Calculated properties

| crystal | case | theory | remark | quadrupole coupling C_Q of ⁷¹Ga [MHz] |
|---|---|---|---|---|
| a-InGaZnO4 obtained at a quenching rate of 3 K ps⁻¹ | Ga atom (bonded to 4 O; 2.28 Å from the defect) at interstitial H (charge -1; as a hydroxyl; nearest metals Ga at 2.3 Å, Ga at 2.5 Å, In at 2.7 Å, In at 2.9 Å and Ga at 2.9 Å) | HSE06 on r2SCAN geometries | such values missed their lab check; a learned potential made the glass; it may ionize in a larger cell; metals trap two of the electrons, and in HSE06 such forms are almost never as stable as charge +1; includes a lasting rearrangement of the glass | -22.3 |